Relaxed structures from a DFT study of a C vacancy near the interface of SiO2 on 4H-SiC(11-20)

They can include metastable forms and reference structures, such as a clean host or a free molecule. Learned potentials proposed many of the starting structures, and made any amorphous part.

A periodic cell (C159H8O114Si212, charge +2), relaxed in HSE06:
493
Lattice="10.6618 10.0772 0 -10.6618 10.0772 0 0.455 0.5969 26.1351" pbc="T T T"
C -2.557 12.191 0.542
C 8.104 12.191 0.542
C -4.245 9.519 0.617
C 6.416 9.519 0.619
Si -7.863 10.229 0.631
Si 2.8 10.229 0.63
C -7.836 12.152 0.599
C 2.828 12.152 0.595
Si 4.573 5.186 0.735
C -6.111 7.076 0.668
C 4.55 7.075 0.669
Si -4.319 7.62 0.673
Si 6.342 7.62 0.673
Si -2.544 10.287 0.726
Si 8.117 10.287 0.726
Si 4.572 15.266 0.734
Si 1.025 2.635 0.778
C 0.936 4.531 0.794
C -4.325 4.596 0.836
Si -0.738 5.353 0.801
C -0.612 7.221 0.752
C -9.585 9.513 0.758
C 1.079 9.513 0.759
Si 1.026 12.713 0.776
Si -4.33 12.802 0.781
Si 6.332 12.803 0.781
C 0.936 14.608 0.793
C -4.325 14.671 0.838
Si -0.738 15.429 0.8
C -0.612 17.297 0.752
Si 1.174 7.67 0.902
Si 1.174 17.747 0.9
Si -1.641 2.729 2.145
Si -1.641 12.805 2.144
Si 0.126 0.171 2.228
C -3.39 7.108 2.233
C 7.271 7.107 2.234
Si -1.615 7.772 2.24
C -6.988 9.616 2.204
C 3.675 9.615 2.204
C -1.647 9.658 2.24
C 9.015 9.658 2.241
Si -5.213 10.224 2.163
Si 0.126 10.249 2.228
Si 5.449 10.225 2.164
Si -6.963 12.743 2.192
Si 3.699 12.744 2.19
Si -1.614 17.849 2.24
C 0.12 2.055 2.272
C -1.634 4.62 2.283
C 3.685 4.55 2.255
Si -3.411 5.225 2.32
Si 1.913 5.161 2.297
Si -6.943 7.712 2.255
Si 3.72 7.712 2.255
C -5.2 12.112 2.269
C 0.12 12.132 2.27
C 5.462 12.113 2.268
C 3.685 14.628 2.253
C -1.634 14.697 2.283
Si 1.913 15.239 2.296
Si -3.41 15.301 2.32
C 1.985 7.031 2.385
C 1.984 17.109 2.384
C -4.306 9.617 3.731
C 6.357 9.616 3.731
Si 2.8 10.245 3.747
C -7.868 12.137 3.749
C 2.794 12.136 3.747
C -2.528 12.166 3.729
C 8.134 12.166 3.729
Si 1.013 2.68 3.797
C -4.313 4.572 3.824
C 1.017 4.561 3.829
Si -0.75 5.214 3.812
Si 4.579 5.199 3.787
C -6.049 7.1 3.783
C -0.745 7.115 3.792
C 4.614 7.099 3.786
Si -4.283 7.733 3.768
Si 1.036 7.721 3.825
Si 6.381 7.733 3.768
C -9.634 9.61 3.77
C 1.028 9.61 3.77
Si -7.861 10.244 3.75
Si -2.536 10.273 3.762
Si 8.127 10.274 3.762
Si -4.31 12.758 3.786
Si 1.013 12.758 3.796
Si 6.352 12.76 3.785
C -4.313 14.649 3.825
C 1.017 14.639 3.828
Si -0.75 15.291 3.812
Si 4.578 15.278 3.786
C -0.745 17.192 3.793
Si 1.037 17.797 3.828
Si 0.134 0.169 5.307
C 0.128 2.059 5.332
Si -1.644 2.695 5.291
C -1.643 4.582 5.338
C 3.688 4.574 5.328
Si -3.419 5.21 5.337
Si 1.915 5.203 5.34
C -3.407 7.106 5.316
C 7.255 7.105 5.318
Si -6.962 7.725 5.309
Si -1.639 7.736 5.315
Si 3.699 7.726 5.307
C -6.973 9.614 5.297
C -1.649 9.626 5.305
C 3.69 9.613 5.295
C 9.014 9.626 5.305
Si -5.199 10.245 5.283
Si 0.131 10.248 5.303
Si 5.465 10.247 5.279
C -5.199 12.138 5.322
C 0.127 12.137 5.331
C 5.463 12.138 5.321
Si -6.977 12.76 5.293
Si -1.645 12.771 5.291
Si 3.685 12.763 5.289
C -1.643 14.658 5.339
C 3.688 14.652 5.324
Si -3.417 15.286 5.337
Si 1.914 15.282 5.34
Si -1.636 17.813 5.317
C 1.925 7.099 5.354
C 1.923 17.177 5.355
C -6.077 7.103 6.847
Si -4.303 7.73 6.842
Si 6.364 7.732 6.84
C -4.311 9.618 6.835
C 6.353 9.618 6.832
Si -7.863 10.246 6.834
Si -2.537 10.252 6.837
Si 2.795 10.251 6.823
Si 8.13 10.254 6.835
C -7.866 12.142 6.84
C -2.537 12.146 6.841
C 2.794 12.141 6.836
C 8.126 12.146 6.841
Si 6.35 12.768 6.85
Si 1.018 2.687 6.86
C -4.309 4.578 6.871
C 1.024 4.577 6.877
Si -0.752 5.212 6.86
Si 4.582 5.203 6.855
C -0.746 7.108 6.857
C 4.59 7.1 6.855
Si 1.025 7.731 6.858
C -9.64 9.618 6.853
C 1.021 9.619 6.85
Si -4.312 12.763 6.852
Si 1.016 12.767 6.859
C -4.308 14.654 6.874
C 1.022 14.654 6.876
Si -0.75 15.289 6.86
Si 4.579 15.286 6.852
C -0.747 17.185 6.86
Si 1.03 17.807 6.868
C 0.127 2.068 8.408
Si -1.648 2.693 8.379
C -1.64 4.581 8.394
C 3.691 4.579 8.403
Si -3.416 5.212 8.393
Si 1.913 5.206 8.399
C -3.41 7.106 8.383
C 1.921 7.105 8.399
C 7.249 7.106 8.388
Si -6.967 7.727 8.375
Si -1.641 7.734 8.38
Si 3.683 7.736 8.354
C -6.977 9.618 8.38
C -1.649 9.622 8.381
C 3.686 9.617 8.374
C 9.016 9.621 8.38
Si -5.202 10.246 8.373
Si 0.122 10.257 8.376
Si 5.463 10.256 8.361
C -5.204 12.143 8.398
C 0.124 12.147 8.407
C 5.458 12.144 8.393
Si -6.98 12.762 8.373
Si -1.651 12.769 8.38
Si 3.682 12.77 8.366
C -1.642 14.658 8.396
C 3.689 14.655 8.393
Si -3.413 15.287 8.391
Si 1.914 15.287 8.402
C 1.917 17.183 8.405
Si -1.635 17.812 8.383
Si 0.132 20.329 8.384
Si 1.009 2.689 9.946
C -4.302 4.579 9.934
C 1.029 4.58 9.944
Si -0.75 5.209 9.919
Si 4.59 5.196 9.925
C -6.069 7.1 9.901
C -0.74 7.106 9.922
C 4.603 7.095 9.932
Si -4.296 7.73 9.911
Si 1.012 7.743 9.897
Si 6.374 7.747 9.901
C -9.647 9.625 9.931
C -4.316 9.621 9.918
C 1.011 9.627 9.924
C 6.349 9.624 9.909
Si -7.867 10.243 9.915
Si -2.542 10.25 9.913
Si 2.775 10.265 9.879
Si 8.131 10.257 9.906
C -7.874 12.146 9.911
C -2.544 12.147 9.925
C 2.786 12.143 9.903
C 8.119 12.146 9.924
Si -4.317 12.761 9.932
Si 1.007 12.774 9.946
Si 6.345 12.773 9.928
C -4.304 14.658 9.939
C 1.026 14.658 9.946
Si -0.748 15.287 9.919
Si 4.584 15.285 9.923
C -0.749 17.183 9.927
Si 1.034 17.81 9.932
Si 3.598 7.802 11.273
C -3.38 7.107 11.441
Si -6.954 7.713 11.427
C 3.685 9.619 11.447
C 9.008 9.624 11.449
Si 5.456 10.271 11.426
Si -6.994 12.741 11.442
Si 3.667 12.765 11.431
C 0.109 2.08 11.51
Si -1.66 2.696 11.456
C -1.629 4.581 11.454
C 3.696 4.596 11.481
Si -3.408 5.211 11.461
Si 1.913 5.201 11.473
C 1.926 7.102 11.455
C 7.242 7.103 11.452
Si -1.616 7.74 11.456
C -6.981 9.606 11.455
C -1.656 9.627 11.452
Si -5.216 10.248 11.452
Si 0.113 10.266 11.461
C 5.444 12.147 11.477
C -5.218 12.15 11.485
C 0.108 12.162 11.512
Si -1.662 12.771 11.458
C 3.696 14.642 11.461
C -1.635 14.663 11.459
Si -3.408 15.279 11.457
Si 1.93 15.29 11.475
C 1.931 17.184 11.461
Si -1.596 17.821 11.463
Si 0.129 20.337 11.467
C -6.01 7.037 12.898
C -7.929 12.112 12.92
C 2.734 12.111 12.909
C -4.284 4.572 13.015
C 1.077 4.615 13.041
Si -0.72 5.231 12.966
C -0.705 7.114 12.998
Si -4.276 7.739 12.953
Si 1.06 7.75 12.998
Si 6.524 7.818 12.972
C -4.353 9.633 12.987
C 1 9.619 12.987
C 6.308 9.644 12.97
Si -7.894 10.225 12.986
Si -2.574 10.229 12.989
Si 2.752 10.242 12.973
Si 8.115 10.245 12.978
C -2.58 12.135 12.995
C 8.081 12.13 12.994
Si -4.336 12.747 13.04
Si 6.327 12.772 13.033
C -4.296 14.679 13.024
C 1.082 14.701 13.048
Si 4.597 15.238 13.004
Si -0.707 15.308 12.968
C -0.704 17.194 13.002
Si 1.086 17.824 13.011
C 0.999 19.7 13.005
Si 1.009 2.716 13.057
Si 4.571 5.016 13.054
Si 1.014 12.805 13.062
Si 3.93 7.612 14.253
Si -1.684 2.738 14.445
Si -6.798 7.684 14.397
C 3.753 9.485 14.407
Si -7.094 12.634 14.45
Si 3.564 12.678 14.435
Si -1.679 12.807 14.443
C -1.626 4.616 14.473
Si -3.38 5.304 14.494
C -3.398 7.163 14.498
C 2.135 7.173 14.451
C 7.269 7.16 14.501
Si -1.641 7.705 14.525
C -6.947 9.528 14.486
C -1.66 9.562 14.47
C 8.989 9.563 14.465
Si 0.051 10.216 14.5
Si 10.706 10.223 14.51
C -1.624 14.69 14.473
Si -3.363 15.371 14.506
C 2.079 17.288 14.532
Si -1.608 17.787 14.528
C 0.061 2.044 14.59
C 3.718 4.48 14.621
Si 1.981 5.31 14.578
Si -5.212 10.212 14.578
Si 5.455 10.232 14.561
C -5.303 12.115 14.573
C 0.065 12.115 14.592
C 5.352 12.119 14.558
C 3.724 14.574 14.587
Si 1.995 15.409 14.597
H -2.151 9.938 15.375
H 8.502 9.946 15.369
O 4.794 7.209 15.603
H 2.873 12.148 15.627
O -5.899 7.272 15.729
O 3.161 9.39 15.721
H -7.789 12.16 15.661
O -4.232 5.003 15.849
O 0.961 5.086 15.809
O -0.95 6.932 15.84
O 0.651 9.44 15.803
O -7.607 9.49 15.788
O -4.454 9.466 15.826
O 6.179 9.454 15.81
O 0.958 15.142 15.818
Si -0.65 5.323 15.909
Si 1.857 8.369 15.916
O -5.175 12.76 15.866
O 5.471 12.762 15.851
O -4.227 15.085 15.853
Si -0.643 15.39 15.916
O -0.976 16.998 15.851
O 0.558 19.535 15.852
O 0.34 2.454 15.969
Si -4.364 7.821 15.978
Si 6.292 7.82 15.968
O -2.207 12.422 15.958
O 8.463 12.421 15.964
O 0.331 12.512 15.979
Si -5.657 14.338 16.022
Si 4.988 14.354 15.993
Si 1.79 18.489 15.967
Si -0.967 2.817 16.943
Si -0.978 12.884 16.945
O -1.052 4.436 17.207
O -1.064 14.505 17.209
O 1.722 7.59 17.303
O 4.369 4.601 17.439
O -3.715 7.487 17.423
O 6.896 7.486 17.424
O 4.358 14.666 17.425
O 1.663 17.697 17.351
O -0.954 2.082 18.337
O -0.983 12.154 18.34
Si 1.735 7.772 18.918
Si -3.503 8.113 18.923
Si 7.138 8.111 18.929
O 8.585 8.843 18.971
O -2.066 8.87 18.977
Si -6.112 14.347 19.012
Si 4.543 14.356 18.996
Si 1.711 17.881 18.959
O -4.819 9.029 19.138
O 5.839 9.05 19.148
O 3.299 8.049 19.204
O -7.382 8.063 19.235
O 0.606 8.87 19.295
O -6.726 12.91 19.299
O 4.011 12.885 19.295
O 0.595 18.994 19.336
O -4.544 14.345 19.358
O 6.103 14.425 19.375
O 3.706 10.437 19.63
O -6.912 10.452 19.617
O 1.415 6.446 19.793
O 1.381 16.561 19.838
Si -1.347 2.123 19.905
O 3.774 5.348 19.895
Si -6.259 9.027 19.865
Si 4.392 9.026 19.867
Si -1.333 12.184 19.918
O 3.712 15.401 19.87
Si -0.826 9.193 19.99
Si -0.854 19.281 20
O -3.462 7.072 20.143
O 7.162 7.057 20.137
O 7.769 12.566 20.111
O -2.881 12.516 20.168
O 1.7 1.946 20.285
Si -7.367 11.814 20.268
Si 3.31 11.827 20.263
O 1.724 12.086 20.266
O -0.941 10.728 20.435
O 9.643 10.735 20.438
Si 6.875 13.788 20.649
O -0.487 3.196 20.74
O -0.485 13.278 20.736
Si -3.781 13.752 20.661
Si 2.472 5.699 20.781
Si 2.451 15.793 20.793
Si 0.995 2.968 21.319
O -2.924 4.873 21.34
Si 0.997 13.068 21.322
O -2.937 14.941 21.332
O 1.768 4.383 21.37
O -0.92 8.412 21.39
O 4.578 8.642 21.419
O -6.07 8.657 21.422
O 1.737 14.496 21.411
O -0.945 18.495 21.396
Si -3.485 6.359 21.595
Si -3.503 16.423 21.594
O -6.935 11.855 21.817
O 3.735 11.863 21.815
O -4.848 13.303 21.759
O 5.824 13.311 21.752
O 3.002 6.612 22.012
O 3.021 16.698 22.01
O -5.003 6.375 22.165
O 5.644 6.362 22.173
Si -6.255 7.375 22.39
Si 4.392 7.363 22.392
O -2.548 7.02 22.728
Si -5.655 12.277 22.687
Si 5.015 12.29 22.682
O -2.563 17.088 22.722
O 1.015 2.317 22.806
Si -1.66 8.363 22.82
O 1.018 12.394 22.801
Si -1.679 18.433 22.827
O -4.75 11.001 23.013
O 5.912 11.011 23.014
O -2.651 9.591 23.141
O 7.993 9.581 23.154
O -6.267 7.888 23.917
O 4.385 7.882 23.916
Si -3.456 10.739 23.942
Si 7.202 10.742 23.947
O -0.523 8.283 23.975
O -2.575 12.102 23.961
O 8.091 12.1 23.962
O -6.125 12.98 24.05
O 4.543 12.994 24.044
O -0.536 18.353 23.978
O -0.617 3.775 24.078
O -0.617 13.849 24.076
Si 0.861 3.139 24.185
Si 0.863 13.214 24.182
O 2.227 4.022 24.369
O 2.227 14.099 24.368
O -3.065 4.555 24.466
O -3.066 14.632 24.465
Si -2.01 3.303 24.773
Si -2.011 13.379 24.773
Si 3.643 3.663 25.138
Si 3.645 13.744 25.136
Si -6.703 8.346 25.389
Si 3.956 8.343 25.39
Si -0.357 8.976 25.417
O -4.172 10.464 25.4
O 6.486 10.472 25.405
Si -0.36 19.051 25.417
Si -2.89 5.788 25.53
O -3.212 7.406 25.487
O 7.449 7.405 25.488
O -6.789 9.982 25.499
O 3.872 9.979 25.499
O -1.511 10.107 25.546
O 9.149 10.105 25.547
Si -2.891 15.863 25.531
O 4.323 5.086 25.556
O 0.968 9.949 25.554
O 0.767 12.527 25.649
O 4.32 15.167 25.555
O 0.965 20.025 25.552
O 0.766 2.451 25.652
O -1.283 5.642 25.707
O 2.471 7.738 25.725
O -1.284 15.717 25.707
O 2.473 17.817 25.722
H -4.648 12.96 25.754
H 6.013 12.962 25.753
H 1.915 5.526 26.058
H 1.915 15.604 26.057

A periodic cell (C159H8O114Si212, charge +1, net moment 1 μB), relaxed in HSE06:
493
Lattice="10.6618 10.0772 0 -10.6618 10.0772 0 0.455 0.5969 26.1351" pbc="T T T"
C -2.562 12.19 0.546
C 8.103 12.189 0.542
C -4.25 9.521 0.64
C 6.418 9.518 0.621
Si -7.86 10.225 0.631
Si 2.798 10.23 0.632
C -7.834 12.15 0.597
C 2.826 12.151 0.596
Si 4.57 5.189 0.734
C -6.111 7.072 0.663
C 4.552 7.077 0.666
Si -4.319 7.62 0.679
Si 6.345 7.62 0.673
Si -2.547 10.287 0.74
Si 8.12 10.286 0.726
Si 4.574 15.26 0.729
C -0.611 17.296 0.747
Si 1.026 2.634 0.785
C 0.938 4.53 0.795
C -4.322 4.595 0.836
Si -0.737 5.351 0.802
C -0.609 7.219 0.758
C -9.582 9.51 0.757
C 1.077 9.511 0.759
Si 1.025 12.711 0.777
Si -4.333 12.804 0.787
Si 6.332 12.802 0.781
C 0.936 14.607 0.792
C -4.327 14.674 0.836
Si -0.738 15.428 0.799
Si 1.177 7.669 0.902
Si 1.174 17.744 0.9
Si -1.638 2.727 2.146
Si -1.639 12.804 2.147
Si 0.13 0.17 2.229
C -3.386 7.107 2.235
C 7.276 7.107 2.23
Si -1.61 7.77 2.247
C -6.985 9.613 2.204
C 3.677 9.615 2.201
C -1.644 9.656 2.247
C 9.019 9.657 2.237
Si -5.211 10.223 2.18
Si 0.129 10.247 2.232
Si 5.452 10.224 2.165
Si -6.961 12.742 2.193
Si 3.7 12.742 2.19
C 3.688 14.626 2.249
Si -1.611 17.848 2.238
C 0.123 2.054 2.277
C 3.688 4.55 2.254
C -1.63 4.618 2.283
Si -3.407 5.224 2.321
Si 1.917 5.161 2.299
Si -6.939 7.71 2.253
Si 3.723 7.712 2.255
C -5.199 12.111 2.273
C 0.122 12.13 2.271
C 5.464 12.112 2.267
C -1.632 14.695 2.281
Si 1.916 15.237 2.296
Si -3.408 15.301 2.319
C 1.99 7.031 2.385
C 1.988 17.107 2.381
C -4.299 9.615 3.739
C 6.363 9.616 3.727
Si 2.806 10.244 3.749
C -7.863 12.135 3.749
C 2.798 12.135 3.745
C -2.524 12.164 3.73
C 8.139 12.165 3.727
Si 1.018 2.679 3.802
C -4.307 4.571 3.823
C 1.024 4.561 3.829
Si -0.744 5.213 3.814
Si 4.585 5.199 3.787
C -6.042 7.098 3.779
C -0.738 7.114 3.794
C 4.62 7.098 3.781
Si -4.275 7.731 3.773
Si 1.043 7.719 3.832
Si 6.387 7.732 3.766
C -9.628 9.608 3.769
C 1.034 9.608 3.771
Si -7.856 10.243 3.752
Si -2.53 10.272 3.77
Si 8.133 10.272 3.761
Si -4.305 12.758 3.789
Si 1.017 12.756 3.798
Si 6.357 12.759 3.785
C -4.307 14.648 3.822
C 1.023 14.637 3.826
Si -0.744 15.289 3.81
Si 4.585 15.276 3.784
C -0.738 17.191 3.786
Si 1.043 17.796 3.827
Si 0.142 0.169 5.308
C 0.136 2.059 5.333
Si -1.637 2.694 5.292
C -1.634 4.581 5.338
C 3.696 4.573 5.324
Si -3.41 5.209 5.338
Si 1.923 5.204 5.343
C -3.397 7.104 5.316
C 7.264 7.104 5.309
Si -6.952 7.724 5.308
Si -1.628 7.734 5.321
Si 3.709 7.725 5.309
C -6.965 9.613 5.296
C -1.639 9.625 5.308
C 3.698 9.613 5.29
C 9.023 9.625 5.299
Si -5.19 10.244 5.29
Si 0.14 10.245 5.311
Si 5.472 10.246 5.278
C -5.192 12.136 5.323
C 0.135 12.135 5.331
C 5.47 12.137 5.317
Si -6.969 12.76 5.294
Si -1.637 12.77 5.294
Si 3.692 12.761 5.289
C -1.635 14.657 5.335
C 3.696 14.651 5.32
Si -3.409 15.285 5.335
Si 1.923 15.28 5.339
Si -1.628 17.812 5.313
C 1.934 7.099 5.358
C 1.933 17.175 5.351
C -6.064 7.102 6.844
C 4.6 7.1 6.849
Si -4.289 7.729 6.845
Si 6.373 7.73 6.834
C -9.629 9.618 6.849
C -4.3 9.617 6.836
C 6.364 9.617 6.823
Si -7.853 10.246 6.835
Si 2.808 10.247 6.825
Si -2.524 10.25 6.842
Si 8.14 10.253 6.832
C -7.857 12.141 6.838
C -2.527 12.144 6.841
C 2.804 12.139 6.831
C 8.136 12.146 6.837
Si 6.36 12.767 6.849
C -0.734 17.183 6.85
Si 1.028 2.688 6.863
C -4.298 4.578 6.868
C 1.035 4.578 6.878
Si -0.739 5.212 6.862
Si 4.592 5.205 6.851
C -0.732 7.108 6.859
Si 1.041 7.729 6.875
C 1.032 9.617 6.854
Si -4.303 12.763 6.854
Si 1.027 12.763 6.861
C -4.298 14.653 6.867
C 1.033 14.651 6.873
Si -0.739 15.287 6.858
Si 4.59 15.285 6.851
Si 1.041 17.806 6.866
C 0.14 2.07 8.408
Si -1.636 2.694 8.378
C -1.627 4.582 8.393
C 3.703 4.577 8.393
Si -3.402 5.213 8.392
Si 1.929 5.21 8.405
C -3.393 7.107 8.383
C 1.939 7.106 8.415
C 7.267 7.104 8.369
Si -6.955 7.728 8.373
Si -1.618 7.732 8.388
Si 3.707 7.73 8.372
C -6.965 9.618 8.376
C -1.635 9.62 8.383
C 3.7 9.614 8.361
C 9.03 9.621 8.37
Si -5.19 10.247 8.375
Si 0.139 10.25 8.389
Si 5.475 10.252 8.357
C -5.193 12.142 8.395
C 0.137 12.142 8.407
C 5.469 12.143 8.386
Si -6.968 12.764 8.372
Si -1.638 12.767 8.381
Si 3.692 12.766 8.365
C -1.628 14.655 8.39
C 3.701 14.653 8.388
Si -3.4 15.285 8.386
Si 1.927 15.285 8.4
C 1.931 17.182 8.398
Si -1.621 17.809 8.376
Si 0.144 20.33 8.383
Si 1.025 2.695 9.95
C -4.29 4.581 9.929
C 1.046 4.585 9.948
Si -0.732 5.213 9.92
Si 4.607 5.204 9.912
C -6.056 7.103 9.896
C -0.711 7.108 9.926
C 4.621 7.095 9.911
Si -4.283 7.732 9.91
Si 1.061 7.737 9.947
Si 6.389 7.737 9.887
C -9.631 9.626 9.924
C -4.304 9.623 9.918
C 1.029 9.623 9.936
C 6.365 9.622 9.895
Si -7.855 10.247 9.913
Si 2.801 10.244 9.883
Si -2.527 10.25 9.915
Si 8.142 10.253 9.897
C -7.86 12.147 9.907
C -2.531 12.145 9.924
C 2.799 12.134 9.895
C 8.132 12.146 9.916
Si -4.304 12.763 9.93
Si 1.023 12.767 9.946
Si 6.358 12.772 9.922
C -4.288 14.652 9.927
C 1.041 14.655 9.941
Si -0.732 15.286 9.914
Si 4.597 15.287 9.918
C -0.73 17.182 9.913
Si 1.046 17.81 9.926
C -1.617 4.582 11.448
C -3.367 7.112 11.437
C 7.275 7.101 11.422
Si -6.943 7.716 11.423
Si 3.74 7.732 11.415
C 3.705 9.603 11.416
C 9.031 9.622 11.429
Si 5.464 10.267 11.416
Si -6.978 12.757 11.437
Si 3.681 12.768 11.417
C -1.618 14.659 11.449
Si -3.387 15.285 11.443
Si -1.594 17.817 11.447
C 0.124 2.084 11.509
Si -1.646 2.695 11.45
C 3.714 4.594 11.462
Si -3.393 5.216 11.455
Si 1.936 5.214 11.482
C 1.98 7.108 11.516
Si -1.598 7.741 11.45
C -6.97 9.61 11.453
C -1.643 9.628 11.451
Si -5.205 10.255 11.452
Si 0.13 10.26 11.477
C -5.205 12.153 11.482
C 0.12 12.159 11.511
C 5.457 12.151 11.464
Si -1.649 12.77 11.458
C 3.708 14.646 11.452
Si 1.941 15.29 11.471
C 1.944 17.184 11.454
Si 0.142 20.339 11.46
C -5.999 7.04 12.894
Si -4.267 7.744 12.947
Si 6.397 7.756 12.913
C 6.339 9.626 12.932
Si 2.772 10.254 12.927
C -7.916 12.124 12.914
C 2.745 12.121 12.888
C -4.272 4.579 13.005
C 1.091 4.625 13.043
Si 4.604 5.122 13.007
Si -0.705 5.235 12.959
C -0.694 7.117 12.982
C -4.344 9.639 12.988
C 1.019 9.625 13.013
Si -7.882 10.237 12.985
Si -2.563 10.233 12.984
Si 8.122 10.226 12.952
C -2.57 12.137 12.996
C 8.095 12.123 12.978
Si -4.327 12.766 13.036
Si 6.347 12.78 13.011
C -4.278 14.682 13.007
C 1.091 14.702 13.043
Si 4.606 15.238 12.997
Si -0.699 15.309 12.96
C -0.692 17.192 12.984
Si 1.094 17.825 13.002
C 1.014 19.702 12.997
Si 1.021 2.727 13.063
Si 1.086 7.754 13.06
Si 1.026 12.804 13.057
C 3.847 9.592 14.238
Si -1.68 2.73 14.432
Si -6.789 7.691 14.391
C 8.998 9.558 14.442
Si -7.079 12.693 14.425
Si 3.584 12.664 14.415
Si -1.666 12.806 14.445
C -1.622 4.612 14.464
Si -3.373 5.304 14.488
C -3.389 7.163 14.494
C 7.258 7.163 14.452
Si -1.636 7.702 14.49
C -6.937 9.535 14.484
C -1.65 9.558 14.459
Si 0.066 10.211 14.531
Si 10.709 10.219 14.495
Si 5.504 10.258 14.507
C 5.38 12.14 14.531
C -1.618 14.689 14.467
Si -3.361 15.382 14.492
C 2.091 17.291 14.524
Si -1.626 17.784 14.49
C 0.065 2.038 14.59
C 3.743 4.545 14.58
Si 1.994 5.338 14.587
C 1.982 7.207 14.636
Si -5.206 10.229 14.579
C -5.299 12.138 14.571
C 0.083 12.115 14.597
C 3.73 14.568 14.579
Si 2.002 15.41 14.59
Si 3.524 8.106 15.192
H 8.505 9.94 15.343
H -2.147 9.922 15.366
O 4.833 7.255 15.646
H 2.905 12.122 15.612
H -7.786 12.245 15.641
O -5.891 7.278 15.726
O -4.233 5.015 15.845
O 0.967 4.995 15.8
O -0.906 6.925 15.795
O -7.602 9.493 15.785
O -4.446 9.472 15.825
O 6.209 9.481 15.775
O 5.5 12.767 15.832
O 0.961 15.16 15.811
O -0.989 17.003 15.826
O 0.563 19.538 15.842
Si -0.632 5.297 15.897
Si 6.34 7.843 15.933
O 0.57 9.477 15.905
O 8.456 12.415 15.95
O -5.187 12.798 15.863
O -4.221 15.106 15.852
Si -0.644 15.4 15.902
O 0.331 2.412 15.983
Si -4.354 7.826 15.969
O -2.181 12.421 15.968
O 0.358 12.534 15.975
Si 4.995 14.348 15.979
Si -5.665 14.386 16
Si 1.793 18.491 15.955
Si 1.379 8.116 16.252
O 2.887 8.684 16.572
Si -0.979 2.802 16.936
Si -0.948 12.895 16.943
O -1.061 4.424 17.198
O -1.052 14.515 17.205
O 1.66 17.701 17.343
O 4.325 4.643 17.412
O -3.7 7.48 17.413
O 6.965 7.514 17.387
O 4.35 14.631 17.413
O 0.993 7.311 17.598
O -0.98 2.083 18.343
O -0.923 12.165 18.346
Si -3.536 8.093 18.92
Si 7.051 8.121 18.908
Si 1.63 17.895 18.947
Si 4.43 4.346 18.997
O -2.144 8.922 19.002
O 8.438 8.962 19.014
Si 4.503 14.33 18.987
Si 1.445 7.709 19.111
O 5.634 8.893 19.062
O -4.887 8.952 19.118
O 3.032 7.99 19.194
O -7.492 8.144 19.292
O 3.986 12.854 19.302
O -6.819 12.976 19.299
O 0.468 18.973 19.273
O 6.057 14.42 19.388
O -4.68 14.479 19.404
O 0.51 8.972 19.482
O 3.597 10.389 19.589
O -6.83 10.518 19.617
O 3.577 5.404 19.843
Si 4.193 8.932 19.798
O 3.652 15.394 19.825
O 1.327 16.568 19.827
Si -1.37 2.131 19.909
Si -6.301 9.045 19.876
Si -1.381 12.255 19.893
O -2.929 12.651 20.005
Si -0.943 19.304 19.995
O 1.199 6.476 20.131
O -3.456 7.055 20.144
O 7.149 7.091 20.136
Si -0.962 9.274 20.07
O 7.744 12.569 20.109
Si 3.26 11.786 20.245
O 1.672 1.875 20.312
Si -7.384 11.842 20.269
O 1.681 12.096 20.265
O -1.121 10.805 20.503
O 9.629 10.754 20.466
Si -3.837 13.822 20.619
O -0.523 13.314 20.748
Si 6.834 13.775 20.653
O -0.497 3.185 20.757
Si 2.411 15.802 20.768
Si 2.377 5.665 20.898
Si 0.963 13.083 21.32
O -2.962 14.971 21.314
Si 0.968 2.893 21.354
O 1.774 4.285 21.442
O -2.965 4.854 21.354
O -1.065 8.461 21.442
O 4.414 8.572 21.358
O -6.1 8.677 21.433
O 1.708 14.508 21.408
O -0.987 18.498 21.383
Si -3.515 6.344 21.596
Si -3.518 16.453 21.587
O -4.831 13.286 21.743
O 5.784 13.282 21.749
O 3.712 11.799 21.792
O -6.958 11.903 21.822
O 2.991 16.708 21.982
O -5.045 6.372 22.132
O 2.996 6.495 22.141
O 5.632 6.382 22.164
Si 4.353 7.341 22.403
Si -6.287 7.378 22.378
Si -5.667 12.302 22.684
Si 4.976 12.252 22.669
O -2.579 17.095 22.731
O 0.975 2.24 22.842
O -2.603 6.984 22.766
O 1.005 12.404 22.797
Si -1.692 18.439 22.828
Si -1.747 8.346 22.884
O -4.796 11.011 23.039
O 5.888 10.986 23.016
O -2.748 9.552 23.224
O 7.982 9.586 23.158
O -6.285 7.872 23.912
O 4.395 7.913 23.909
Si 7.183 10.742 23.949
O -0.57 8.271 23.998
Si -3.509 10.752 23.977
O -2.6 12.096 23.967
O 8.065 12.102 23.96
O -6.114 13.024 24.042
O 4.504 12.963 24.03
O -0.539 18.361 23.968
O -0.623 3.759 24.081
O -0.63 13.838 24.079
Si 0.847 3.105 24.198
Si 0.854 13.215 24.183
O 2.211 3.992 24.368
O 2.216 14.103 24.37
O -3.067 4.555 24.468
O -3.07 14.631 24.466
Si -2.021 3.297 24.774
Si -2.024 13.372 24.776
Si 3.635 3.669 25.14
Si 3.637 13.736 25.132
Si -6.708 8.338 25.387
Si 3.959 8.351 25.389
Si -0.367 8.975 25.43
O -4.202 10.5 25.443
O 6.479 10.47 25.41
Si -0.359 19.052 25.412
Si -2.887 5.787 25.532
O -3.207 7.407 25.494
O 7.451 7.405 25.486
O -6.796 9.974 25.494
O 3.869 9.986 25.498
O 9.152 10.108 25.544
O 4.328 15.154 25.547
Si -2.891 15.863 25.53
O 4.303 5.097 25.559
O 0.963 9.945 25.553
O -1.515 10.11 25.561
O 0.766 12.525 25.65
O 0.969 20.023 25.55
O 0.752 2.441 25.673
O -1.28 5.642 25.705
O 2.475 7.74 25.722
H 6.013 12.966 25.75
O -1.284 15.717 25.704
O 2.47 17.81 25.722
H -4.654 12.975 25.757
H 1.917 5.524 26.058
H 1.916 15.601 26.056
